Compound & Space group & Case & Method & Result \\
\hline
InNi6Sb & P-6m2 & - & LDA & density of states N(E) averaged over approximately EF ± 0.2 eV 0.626 states/eV per atom \\
Co2NdMgP2 & P-3m1 & - & BEEF-vdW & density of states N(E) averaged over approximately EF ± 0.2 eV 0.755 states/eV per atom; spin polarisation in the vicinity of the Fermi level 14.62 %; maximum local spin moment 3.127 Bohr magnetons \\
Al2CuZnAg4 & Cmmm & - & HSE06 & density of states N(E) averaged over approximately EF ± 0.2 eV 0.204 states/eV per atom \\
AlW2 & I4/mmm & in the unit cell of V2Al & PBEsol & density of states N(E) averaged over approximately EF ± 0.2 eV 0.824 states/eV per atom; mean Fermi velocity ⟨vF⟩ 3.386 10⁵ m/s \\